Simulation summary

gallium nitride, complex of Ca replacing Ga and Be replacing Ga, charge -1, spin 1/2, about C1 symmetry, nucleus: Ga with 4 N at 1.94 to 1.96 Å, 3.25 Å from the atom with the most spin; DD-PBE0 on HSE06 geometries (remark: the isotropic part lacks core polarization); isotropic ⁶⁹Ga hyperfine coupling a -13.1 MHz; axial ⁶⁹Ga hyperfine coupling b (A∥ = a + 2b) 0.68 MHz